Computed values

We ran HSE06 on r2SCAN geometries on 30° Shockley partial dislocation with an B interstitial in germanium [Fd3̄m] (Burgers vector 1/6⟨112⟩, line along ⟨110⟩, glide plane (111), core structure: glide set, with its core atoms paired along the line, one defect per 16.1 Å of line) (remark: the same calculation in r2SCAN missed its lab check in Si; an electronic state is unsure) and found that its binding energy to the dislocation (positive = attractive) for a mid-gap Fermi level, charge state -1 at the core and +1 in the bulk is 1.71 eV, its Eb to the dislocation (q = +1, Eb > 0 attractive) is 1.11 eV and its Eb to the dislocation (q = -1, Eb > 0 attractive) is 1.96 eV.
When Pb_Si at the 90° Shockley partial in silicon [Fd3̄m] (Burgers vector 1/6⟨112⟩, line along ⟨110⟩, glide plane (111), core structure: glide set, with the single-period reconstruction, one defect per 15.4 Å of line) is calculated with dielectric-dependent r2SCAN hybrid on r2SCAN geometries (remark: the same calculation in r2SCAN missed its lab check), the Eb to the dislocation (q = 0, Eb > 0 attractive) is 0.61 eV.
We ran HSE06 on r2SCAN geometries on Ag on an interstitial site at the Te core of the interstitial-type Frank partial dislocation in cadmium telluride [F4̄3m] ((111) stacking fault bounded by a 1/3⟨111⟩ partial running along ⟨110⟩, minimum-energy core found, linear defect density 1 per 18.5 Å) (remark: the same calculation in r2SCAN missed its lab check in Si; the clean core has a lower form, which was corrected for; includes the potential of a charged line, which depends on the cell) and found that its Eb to the dislocation (q = +1, Eb > 0 attractive) is 0.76 eV.
We ran r²SCAN on interstitial B at the Si core of the Lomer edge dislocation in SiC [F-43m] (Burgers vector 1/2⟨110⟩, line along ⟨110⟩, glide plane (001), core structure: 5/7 ring, one defect per 12.3 Å of line) (remark: this method missed its lab check in Si; the crystal between the cell's cores is strongly sheared) and found that its binding energy to the dislocation (positive = attractive) for a mid-gap Fermi level, charge state +1 at the core and +3 in the bulk is 4.16 eV and its Eb to the dislocation (q = +1, Eb > 0 attractive) is 4.53 eV.
We ran r²SCAN on Ga-site Zn at a c-type TSD in gallium nitride [P6₃mc] (screw dislocation, b = [0001], line parallel to b, lowest-energy core configuration found, 1 defect per 10.4 Å of dislocation length) (remark: this method missed its lab check in Si) and found that its binding energy to the dislocation (positive = attractive) for a mid-gap Fermi level, charge state +1 at the core and -1 in the bulk is 1.06 eV, its Eb to the dislocation (q = +1, Eb > 0 attractive) is 3.27 eV, its Eb to the dislocation (q = 0, Eb > 0 attractive) is 1.87 eV and its Eb to the dislocation (q = -1, Eb > 0 attractive) is 0.70 eV.
When N-site P at a c-type TSD in aluminum nitride [P6₃mc] (screw dislocation, b = [0001], line parallel to b, lowest-energy core configuration found, 1 defect per 10.0 Å of dislocation length) is calculated with r²SCAN (remark: this method missed its lab check in Si; the core shifts or is rebuilt, so it depends on the defects' spacing), the Eb to the dislocation (q = 0, Eb > 0 attractive) is 4.43 eV and the Eb to the dislocation (q = +1, Eb > 0 attractive) is 5.29 eV.
We ran dielectric-dependent r2SCAN hybrid on r2SCAN geometries on Cu on In's site at the In core of the perfect 60° dislocation in InP [F-43m] (Burgers vector 1/2⟨110⟩, line along ⟨110⟩, glide plane (111), core structure: glide set, with a 5/7 ring and a single period, one defect per 16.7 Å of line) (remark: the same calculation in r2SCAN missed its lab check in Si) and found that its binding energy to the dislocation (positive = attractive) for a mid-gap Fermi level, charge state 0 at the core and -2 in the bulk is 1.34 eV.
We ran HSE06 on r2SCAN geometries on F_i at the Ga-terminated core of the 90° Shockley partial in gallium arsenide [F4̄3m] (Burgers vector 1/6⟨112⟩, line along ⟨110⟩, glide plane (111), core structure: glide set, with the double-period reconstruction, one defect per 16.0 Å of line) (remark: the same calculation in r2SCAN missed its lab check in Si; includes the potential of a charged line, which depends on the cell) and found that its Eb to the dislocation (Eb > 0 attractive), EF − E_VBM = 0.45 eV is 2.19 eV and its Eb to the dislocation (Eb > 0 attractive), EF − E_VBM = 1.19 eV is 0.71 eV.
We ran HSE06 on r2SCAN geometries on Al-site Ga at the 30° Sb-core Shockley partial in aluminum antimonide [F4̄3m] (Burgers vector 1/6⟨112⟩, line along ⟨110⟩, glide plane (111), core structure: glide set, with its core atoms paired along the line, one defect per 17.5 Å of line) (remark: the same calculation in r2SCAN missed its lab check in Si) and found that its Eb to the dislocation (q = 0, Eb > 0 attractive) is 0.02 eV.
When interstitial B at the prismatic ⟨a⟩ edge dislocation in Zr [P63/mmc] (Burgers vector 1/3⟨11-20⟩, line along [0001], glide plane (1-100), one defect per 10.2 Å of line) is calculated with GGA-PBEsol (remark: the same calculation in r2SCAN missed its lab check in other metals), the dislocation binding energy Eb (Eb > 0 means attraction) is 0.20 eV.
When gold replacing niobium at the pure edge (1/2)⟨111⟩ dislocation in niobium [Im3̄m] (b = 1/2⟨111⟩, line direction ⟨112⟩, slip plane (110), defect spacing of 8.0 Å along the line) is calculated with RPBE on PBEsol geometries (remark: the same calculation in r2SCAN missed its lab check in other metals; only the best place tried, as it's hardly bound or is repelled), the dislocation binding energy Eb (Eb > 0 means attraction) is 0.01 eV.
When In on B's site at the B core of the 90° Shockley partial in BAs [F-43m] (Burgers vector 1/6⟨112⟩, line along ⟨110⟩, glide plane (111), core structure: glide set, with the double-period reconstruction, one defect per 13.5 Å of line) is calculated with r²SCAN (remark: this method missed its lab check in Si; the clean dislocation would itself be charged), the Eb to the dislocation (q = 0, Eb > 0 attractive) is 1.48 eV.